Calculations on an O atom (bonded to 1 In and 3 Zn; 3.43 Å from the defect) at an O vacancy (charge 0; the missing O was bonded to 1 In, 1 Ga and 2 Zn; nearest metals In at 1.6 Å, Ga at 1.9 Å, Zn at 2.1 Å, Zn at 2.1 Å and Zn at 3.5 Å) in amorphous In-Ga-Zn oxide (In:Ga:Zn = 1:3:6) with LAK on r2SCAN geometries (remark: such values missed their lab check; a learned potential made the glass) yield a C_Q (e²qQ/h) of ¹⁷O of 1.95 MHz.
With RPBE on r2SCAN geometries, we obtain for Nb at an Ta site in a-Ta50N32O18 (site-averaged) (remark: not checked against measurements; a learned potential made the glass) an E_f of the substitutional defect relative to bulk Nb and bulk Ta of -0.14 eV.
Calculations on the reaction CH4* → CH3* + H* on Si-terminated tetragonal MoSi2(112) precovered with 6.5 CH3 per nm² (periodic surface cell of 1.24 square nanometres) with harmonic transition-state theory on r2SCAN+rVV10//rev-vdW-DF2 (remark: the same calculation in rev-vdW-DF2 missed its lab check on clean surfaces' barriers; the layer has a lower arrangement that the search missed; the surface itself rearranges; may include a further rebuilding of the surface) yield a log10 γ (reaction probability per gas-phase collision with the surface, no blocking by the layer, 300 °C) of -19.2.
With harmonic transition-state theory on RPBE//rev-vdW-DF2, we obtain for Al(CH3)3* → Al(CH3)2* + CH3* on Ru(0001) precovered with 9.8 O atoms/nm² (periodic surface cell of 1.02 square nanometres) (remark: any barrier to entering the layer is left out; no saddle, as the path falls straight to the products; may be too fast, as any rise to the separated fragments isn't counted) a log10 γ (reaction probability per gas-phase collision with the surface, no blocking by the layer, 300 °C) of -9.8.
With r2SCAN+rVV10//rev-vdW-DF2, we obtain for Al(CH3CH(CH2)CH3)Cp adsorbed on Al/Ru-terminated RuAl(110) (remark: the same calculation in rev-vdW-DF2 missed its lab check; an adsorbate's ring lies on the surface, and has nearly left its metal; some starts fell apart, so it may be short-lived; the slab's lower magnetic state isn't used) a formation energy referenced to solid Al and gas-phase CH4 and H2 of 6.32 eV.
With detailed balance with unit sticking on rev-vdW-DF2, we obtain for the Al(CH$_{3}$CH(CH$_{2}$)CH$_{3}$)2(Me-amd) adsorbate on the (Al,Rh)-terminated RhAl(110) slab (Me-amd: N,N'-dimethylacetamidinate) (remark: this method missed its lab check on binding energies) a desorption rate constant at 200 °C, log10(k/s⁻¹) of 0.3.
With r2SCAN with a full core hole, we obtain for an O atom (of a hydroxyl; neighbours Zn at 1.97 Å (which has 4 O), Zn at 2.09 Å (4 O), Zn at 2.22 Å (5 O); H at 0.993 Å; 0.99 Å from the defect) at interstitial H (charge +1; as a hydroxyl; nearest metals Zn at 2.3 Å, Zn at 2.4 Å, Zn at 2.5 Å, Zn at 2.5 Å and Zn at 2.8 Å) in amorphous In-Zn-O with In:Zn = 1:5 (remark: such values missed their lab check; a learned potential made the glass) a shift in the O K-edge absorption threshold with respect to the same atom without the defect of 1.37 eV and a ΔE_centroid (O K-edge XAS, relative to the same atom without the defect) of 0.85 eV.
Calculations on a shorted capacitor of wurtzite AlN (0001) between Ru(0001) electrodes (16 cation planes thick, hcp Ru strained to fit the film, abrupt single-domain model) with HSE06 band edges on the r2SCAN+rVV10 line-up (remark: this method missed its lab check; sensitive to the k-mesh) yield an n-type Schottky barrier with polarisation pointing away from the interface of 3.15 eV, a φBn at the interface where P points from the film into the electrode of 3.27 eV, a φBp at the interface where P points from the electrode into the film of 2.52 eV and a hole injection barrier at the electrode to which the polarization points of 2.40 eV.
Calculations on the reaction NH3* + Cl* → NH2* + HCl* on Al/Cu-terminated θ-CuAl2(101) with optB88-vdW//rev-vdW-DF2 (remark: the same calculation in rev-vdW-DF2 missed its lab check) yield a ΔE‡ from the separately adsorbed reactants of 1.38 eV.
With LAK on r2SCAN geometries, we obtain for Ce_Sr-doped cubic SrTiO3 (Pm-3m) at 6.25% Sr-site occupancy (1.0×10^21 cm^-3) (periodic dopants in charge state q = 0, undoped lattice parameters from r2SCAN, w/o SOC) (remark: the same calculation in HSE06 missed its lab check; forms that distort the whole host were lower) a Fermi energy referenced to the VBM of 2.765 eV, an optical (conductivity) effective mass of electrons of 0.782 m_e and an ωp (unscreened) of 1.36 eV.
Calculations on an O atom (bonded to 3 In and 1 Ga at 1.89 to 2.36 Å) in amorphous In-Ga-O with In:Ga = 1:2 (defect-free, melt-quenched sample 4) with HSE06 on r2SCAN geometries (remark: such values missed their lab check; a learned potential made the glass; the sign means little, as η is near 1) yield a C_Q (e²qQ/h) of ¹⁷O of -3.09 MHz.
With HSE06 hybrid DFT, we obtain for the (Zn_Al + Zn_Al) complex in α-alumina (R-3c, No. 167) (charge -1, spin 1/2, about C1 symmetry, nucleus: Zn with 6 O at 1.92 to 2.16 Å, part of the defect, 2.08 Å from the atom with the most spin) (remark: HSE06, which gave the structure, may spread the hole too far) a CQ(⁶⁷Zn) of 20.2 MHz, a quadrupolar asymmetry parameter ηQ of 0.32, a Voronoi spin population of the atom of 0.071 electrons, a s-projected spin magnetization within the atom's PAW sphere of -0.010 electrons, a Np↑ − Np↓ in the atom's PAW sphere of -0.012 electrons and a Nd↑ − Nd↓ in the atom's PAW sphere of 0.093 electrons.
Calculations on the (Si_Hf + Si_Hf) complex in zircon-type hafnium silicate (charge -1, spin 1/2, about C1 symmetry, nucleus: O with 2 Si at 1.64 to 2.07 Å and 1 Hf at 2.18 Å, 2.07 Å from the atom with the most spin) with HSE06 hybrid DFT (remark: this charge is never the stable one) yield a Np↑ − Np↓ in the atom's PAW sphere of 0.049 electrons.
With r2SCAN meta-GGA, we obtain for titanium disilicide (TiSi2) (Fddd, No. 70) (C54-type, lattice parameters ordered b < a < c, equal triaxial tension) an engineering volume strain εV at a direction-averaged linear strain of 0.8% of 2.4 %, an engineering volume strain εV at a direction-averaged linear strain of 2% of 6.1 %, an engineering volume strain εV at a direction-averaged linear strain of 4% of 12.5 %, an engineering volume strain εV at a direction-averaged linear strain of 6% of 19.1 % and an engineering volume strain εV at a direction-averaged linear strain of 8% of 25.9 %.
With BEEF-vdW on rev-vdW-DF2 geometries, we obtain for an ordered monolayer of the phosphonic acid C4H11O3P (R-PO(OH)2 → RPO3H* + ½ H2, R = butyl) on clean Rh(111) (4.6 × 10¹⁴ molecules/cm², 2 per cell) (remark: not checked against measurements) a ΔE_rxn per molecule (vs uncoated surface + gas, negative if favourable) of -1.20 eV and a work function of the bare surface of 5.36 eV.
With HSE06-D3(BJ)//r2SCAN+rVV10, we obtain for the reaction SnCl3* + H* → SnCl2* + HCl(g) (elimination from an adsorbed fragment; the group's Cl leaves with the other site's H) at the two atoms of one dimer (Ge-SnCl3 and Ge-H) on otherwise H-covered Ge(001)-2×1 (2.56 nm² cell) (remark: not checked against measurements; the path's product lies well above the lowest; the surface rearranged as it relaxed) a reaction energy ΔEr to the isolated products of 2.22 eV, a ΔE_rxn (adsorbed products, before desorption) of 1.99 eV and an E_des (product) of 0.23 eV.
Calculations on the reaction SiClN(CH3)2* → N(CH3)2* + SiCl* on Si-terminated Mo5Si3(110) with harmonic transition-state theory on optB88-vdW//rev-vdW-DF2 (remark: the same calculation in rev-vdW-DF2 missed its lab check on barriers) yield a log10 kf(200 °C) in s⁻¹ of 1.8, a log10 kf(300 °C) in s⁻¹ of 3.5, a log10 kf(400 °C) in s⁻¹ of 4.7 and a log10 of the reverse rate constant in s⁻¹ at 300 °C, per site at unit coverages of 1.8.
With RPBE on r2SCAN geometries, we obtain for Fe_i in Ta4N3 (tantalum nitride) (I4/mmm, No. 139) (NaCl-derived structure with ordered structural vacancies) (remark: not checked against measurements) a solution energy of Fe relative to bulk Fe of 3.55 eV.
Calculations on the (N_i + Sc_Al) complex in aluminum nitride (AlN) (net charge +1, S = 1 spin state, roughly Cs-symmetric) with PBEsol on HSE06 geometries yield an integrated spin density summed over all Al sites of 0.15 electrons, an integrated spin density summed over all N sites of 1.77 electrons and an integrated spin density summed over all Sc sites of 0.08 electrons.
With r2SCAN+rVV10, we obtain for the band of the torsion of CH3 bonded to N (mixed with the skeletal bend at N bonded to two C and two La; one mode per cell) at the reacting site after the step SiMe3(NMe2) → SiMe3* + NMe2* on bare hexagonal La2O3(0001) (1.2 nm² cell) (remark: not checked against measurements; the product may have lower forms; less sure, as it couples to atoms that were held) a per-cell infrared absorption intensity for light polarized normal to the surface of 0.9 km/mol.
With dielectric-dependent range-separated hybrid r2SCAN, we obtain for vanadium on Mo's site in free-standing monolayer MoS2 (2H) under 2% biaxial compression (remark: a charge is only barely stable; such values missed their lab check) an E(0/+) - E_VBM of 0.13 eV, an E_CBM - E(0/+) of 2.89 eV and a CTL (+1/0) w.r.t. vacuum of -6.45 eV.
Calculations on Ir on Ga's site in InGaZnO4 (P2/m) (Ga and Zn ordered in rows, charge 0, spin 1, about Cs symmetry, nucleus: Ga with 5 O at 1.91 to 2.04 Å, 3.12 Å from the atom with the most spin) with PBEsol on HSE06 geometries yield a ⁶⁹Ga nuclear quadrupole coupling eQV_zz/h of 11.7 MHz and a Voronoi spin population of the atom of -0.002 electrons.
Calculations on hafnium disilicide (HfSi2) (Cmcm, No. 63) (C49-type, c < a < b, uniaxial tensile stress along [010], other stress components zero) with DFT (PBEsol) yield a Cauchy stress at 1% tensile strain of 1.57 GPa, a Cauchy stress at 2.5% tensile strain of 3.76 GPa, a Cauchy stress at 5% tensile strain of 7.18 GPa, a Cauchy stress at 7.5% tensile strain of 10.2 GPa, a Cauchy stress at 10% tensile strain of 12.8 GPa and a Cauchy stress at 12.5% tensile strain of 15.1 GPa.
With PBEsol ΔSCF on r2SCAN geometries, we obtain for Bi on Al's site in rhombohedral LaAlO3 (R-3c) (charge 0, atom: O with 1 Al at 1.78 Å, 1 Bi at 2.20 Å and 4 La at 2.40 to 3.26 Å, 2.2 Å from the defect) (remark: such values missed their lab check) an O 1s core-level binding energy shift from the defect-free crystal of -0.53 eV.
With optB88-vdW on rev-vdW-DF2 geometries, we obtain for an ordered monolayer of the thiol C12H23F3S (R-SH → RS* + H*, R = 12,12,12-trifluorododecyl, H* on a surface anion) on pristine (10-10) face of GaN (4.06 × 10¹⁴ molecules/cm², 2 per cell) (remark: this kind of calculation missed its lab check; such changes were mostly too negative) a change in work function after coating, taken as the vacuum-level step with band bending neglected of 0.75 eV.
With r2SCAN meta-GGA, we obtain for an O atom (bonded to 3 In and 1 Zn; 3.49 Å from the defect) at an O vacancy (charge +2; the missing O was bonded to 4 In; nearest metals In at 2.3 Å, In at 2.5 Å, In at 2.5 Å, In at 3.1 Å and In at 3.6 Å) in amorphous In-Ga-Zn oxide (In:Ga:Zn = 10:1:1) (remark: not checked against measurements; a learned potential made the glass; without the cell's charged background, about 0.2 eV higher per unit of positive charge; with the core hole its sign may differ) an initial-state O 1s core-level binding energy shift relative to the O average in the defect-free film of 0.55 eV and an initial-state O 1s core-level binding energy shift relative to the same atom in the defect-free structure of 0.15 eV.
With TASK on r2SCAN geometries, we obtain for ZnTe (F-43m) at a substitutional I doping level of 5.6×10²⁰ cm⁻³ (Te-site dopant fraction x = 3.12%) (regular array of uncharged dopant atoms, r2SCAN+rVV10-optimized cell of the undoped host, spin-orbit effects omitted) (remark: not checked against measurements) a change in VBM energy due to doping, with the host atom cores as reference of -0.074 eV, a spectral weight retained by the valence band edge of 98 %, an I character at the top of the valence band of 0.9 %, an EC(doped) − EC(undoped) with the host cores aligned of -0.097 eV, an unfolded spectral weight of the conduction band minimum of 96 % and an I share of the CB edge of 1.8 %.
Calculations on an O atom (neighbours Zn at 1.95 Å (which has 4 O), Zn at 2.03 Å (4 O), In at 2.06 Å (6 O), Zn at 2.26 Å (5 O)) in amorphous In-Zn-O with In:Zn = 1:2 (pristine, quenched model 7, 1 eV broadening, energies calibrated against the measured ZnO peak) with LAK with a full core hole on r2SCAN geometries (remark: such values missed their lab check; a learned potential made the glass) yield an oxygen K-edge XAS onset (0.25 Mb cross-section threshold) of 531.24 eV, an O K-edge XAS centroid (528–548 eV) of 538.65 eV, an E_peak (O K-edge XAS, peak 1 of 2) of 532.9 eV and an O K-edge XAS peak position (peak 2 of 2) of 541.9 eV.
Calculations on the amorphous phase of Ti60Si15O25 (melt-quench model, fixed atomic positions) with PBEsol + Kubo-Greenwood (remark: the same calculation in r2SCAN missed its lab check on glasses; a learned potential made the glass) yield a resistivity at 0 K of 234 μΩ-cm.
With r2SCAN meta-GGA, we obtain for an O atom (bonded to 1 In and 2 Ga; 3.93 Å from the defect) at an O vacancy holding one H (charge -1; as H on metal; the missing O was bonded to 1 In and 2 Ga; nearest metals In at 1.8 Å, Ga at 1.8 Å, Ga at 2.4 Å, Ga at 3.2 Å and Ga at 3.3 Å) in amorphous oxide with a metal composition of In:Ga:Zn = 1:4:1 (remark: such values missed their lab check; a learned potential made the glass; metals trap two of the electrons, and in HSE06 such forms are almost never as stable as charge +1) a C_Q (e²qQ/h) of ¹⁷O of 6.14 MHz and a ηQ of 0.32.
With r2SCAN meta-GGA, we obtain for an O atom (bonded to 3 In and 1 Zn; 3.39 Å from the defect) at an O vacancy (charge +2; the missing O was bonded to 3 In; nearest metals In at 2.5 Å, In at 2.6 Å, In at 2.6 Å, In at 3.4 Å and In at 3.4 Å) in amorphous In-Zn-O with In:Zn = 5:1 (remark: such values missed their lab check; a learned potential made the glass) a C_Q (e²qQ/h) of ¹⁷O of 2.53 MHz and a ηQ of 0.50.
With ωB97M-V//PBE0-D3(BJ), we obtain for the gas-phase reaction InCl3(py) → InCl3 + pyridine (py: pyridine) (remark: this method missed its lab check) a Gibbs free energy of reaction at 700 K and 1 bar of 21 kJ mol⁻¹.